DFT results

a single Ru adatom on Cu(110) under 3% of biaxial compression; transition-state theory on r²SCAN+rVV10 (remark: not checked against measurements; the adatom is metastable, as it's lower once it enters or rearranges the surface; the prefactor is assumed, and may be tenfold off); rate per path of exchange with a surface atom (25 °C) 2.1e+08 s⁻¹; rate per path of exchange with a surface atom (100 °C) 1.4e+09 s⁻¹; rate per path of exchange with a surface atom (250 °C) 1.2e+10 s⁻¹; rate per path of exchange with a surface atom (400 °C) 4.1e+10 s⁻¹